{"formula": "MoS2, doped with 10^20.3 cm⁻³ Nb, grown at 700 °C with anion share 0.9", "xc": "VASP (PBEsol)", "log10 of the holes per cm³": 20.30, "acceptor level [eV]": 0.0980, "log10 of the solubility per cm³": 20.78, "supersaturation [eV]": -0.277}
{"formula": "CaThGe3", "sg": "P-4m2", "case": "(001) surface", "xc": "r2SCAN meta-GGA", "work function [eV]": 2.13}